DFT results

| formula | space group | functional | remark | net moment [μB per atom] |
|---|---|---|---|---|
| Zn4P6N12Te | I-43m | r²SCAN | - | 0.00 |
| RhLaSb | F-43m | r²SCAN | the magnetic order is undecided | 0.18 |
| YSiAs2F13 | P1 | r²SCAN | - | 0.00 |
| La3SnN | Pm-3m | r²SCAN+rVV10 | - | 0.00 |
| Ga7Mg2Li7O16 | P2/m | r²SCAN | - | 0.00 |
| CdBrCl | P2/m | r²SCAN+rVV10 | - | 0.00 |
| Al2Ni3Si | Cmmm | r²SCAN | - | 0.00 |
| TaMoO2(PO4)2 | P4/n | r²SCAN | the magnetic order is undecided | 0.07 |
| CaSnAs2 | I4/mcm | r²SCAN+rVV10 | - | 0.00 |
| α-tantalum oxide phosphate | - | r²SCAN+rVV10 | - | 0.00 |
| Tl2Si4O9 | P-3 | r²SCAN | - | 0.00 |
| NiYSi | Pnma | r²SCAN | - | 0.00 |
| Bi2LaSbO6 | P2/c | r²SCAN | - | 0.00 |
| Zn5Cs2O6 | P-4m2 | r²SCAN+rVV10 | - | 0.00 |
| AlPdSrBa | P3m1 | r²SCAN | - | 0.13 |
| Ru2KAs2 | I4/mmm | r²SCAN+rVV10 | - | 0.00 |
| Be2TeSe | P-4m2 | HSE06+D3 | - | 0.00 |
| CdAl2Se2S2 | C2 | GGA-PBEsol | - | 0.00 |
| HfTeS | Pnma | r²SCAN | - | 0.00 |
| ThCr2Si2-type Ir2LuSi2 | - | r²SCAN+rVV10 | - | 0.00 |
| CoDySi3 | I4mm | r²SCAN | 4f moments left out | 0.00 |
| Be4LaCsN4 | P4/mbm | r²SCAN+rVV10 | - | 0.00 |
| SnRhNb half-Heusler | - | r²SCAN | - | 0.00 |
| Ca2TeSe | P4/mmm | r²SCAN+rVV10 | - | 0.00 |